First-principles data

compound; case; functional; remark; segregation energy from an interstitial site in bulk RuAl (negative if bound) (most stable site) [eV]
interstitial O at the coincidence interface of RuAl(110) with O-terminated α-quartz SiO2(0001); one solute atom per 1.26 nm², with SiO₂ strained 1.1% and -1% to fit a 10:6 surface-cell match at 0° rotation; r2SCAN; "not checked against measurements; an idealized interface, with no sites tried inside the SiO2; the partner has distorted; may not be fully relaxed; the host has moments that may be an artifact; the interface was relaxed in a higher electronic state"; -3.16